According to a calculation of effective masses (r²SCAN on HSE06's structure, without spin-orbit coupling), Sr2BiNbO6 (Pc) has a hole mass in the lightest direction of 0.82 mₑ, a hole mass in the heaviest direction of 1.82 mₑ, a holes' distance to the next band at their edge of 0.05 eV, an electrons' least distance to the next band, among the states near their edge of 0.20 eV, a holes' least distance to the next band, among the states near their edge of 0.00 eV and a distance from the electrons' edge to the other spin's of 0.00 eV.